Computed values

parallel-plate capacitor of wurtzite-type GaN(0001) with both V(110) plates grounded, 8 cation planes, bcc V adopting the film's in-plane lattice, monodomain film by r2SCAN+rVV10 (remark: not checked against measurements) → principal strain ε_min of the electrode constrained to the film lattice (negative if compressive) -2.4 %, principal strain ε_max of the electrode constrained to the film lattice (negative if compressive) 4.1 %
parallel-plate capacitor of wurtzite-type Al0.86B0.14N(0001) with both W(111) plates grounded, 8 cation layers thick, ordered alloy with zigzag minority-cation chains, bcc W strained to match the film, abrupt interfaces, single domain by r2SCAN+rVV10 (remark: not checked against measurements) → principal strain ε_min of the electrode constrained to the film lattice (negative if compressive) 3.7 %, principal strain ε_max of the electrode constrained to the film lattice (negative if compressive) 4.0 %
shorted MIM structure with iridium-terminated IrAl(001) plates and a (001)-oriented P4mm PbZr0.5Ti0.5O3 insulator, 17 cation planes thick, ending in (Zr,Ti)O2, ordered alloy, CsCl-type IrAl strained to fit the film, abrupt single-domain model by r2SCAN+rVV10 (remark: not checked against measurements) → principal strain ε_min of the electrode constrained to the film lattice (negative if compressive) -5.7 %, principal strain ε_max of the electrode constrained to the film lattice (negative if compressive) -5.7 %
short-circuited Au/o-ZrO2/Au heterostructure (polar Pca2_1 phase, all layers (111)-oriented), 6 cation monolayers, single-domain state, abrupt contacts to face-centred cubic Au strained onto the film, P defined relative to centrosymmetric cubic fluorite by r2SCAN+rVV10 (remark: not checked against measurements) → principal strain ε_min of the electrode constrained to the film lattice (negative if compressive) -6.8 %, principal strain ε_max of the electrode constrained to the film lattice (negative if compressive) -4.3 %
a shorted capacitor of wurtzite Al0.86Sc0.14N (0001) between Mo-ended MoN(0001) electrodes, 8 cation planes thick, ordered alloy with zigzag chains of the rarer cation, NiAs-type MoN strained to fit the film, abrupt single-domain model by r2SCAN+rVV10 (remark: not checked against measurements) → principal strain ε_min of the electrode constrained to the film lattice (negative if compressive) -2.2 %, principal strain ε_max of the electrode constrained to the film lattice (negative if compressive) -1.9 %
P4mm KNbO3(001) slab between two LaO-terminated LaNiO3(001) electrodes held at the same potential, 17 cation planes thick, ending in NbO2, cubic perovskite LaNiO3 strained to fit the film, started as one domain by r2SCAN+rVV10 (remark: not checked against measurements) → principal strain ε_min of the electrode constrained to the film lattice (negative if compressive) 4.6 %, principal strain ε_max of the electrode constrained to the film lattice (negative if compressive) 4.6 %
a shorted capacitor of wurtzite Al0.67Sc0.33N (0001) between VN(001) electrodes, 8 cation planes thick, ordered alloy with zigzag chains of the rarer cation, rock-salt VN strained to fit the film, abrupt single-domain model by r2SCAN+rVV10 (remark: not checked against measurements) → principal strain ε_min of the electrode constrained to the film lattice (negative if compressive) -2.7 %, principal strain ε_max of the electrode constrained to the film lattice (negative if compressive) 1.6 %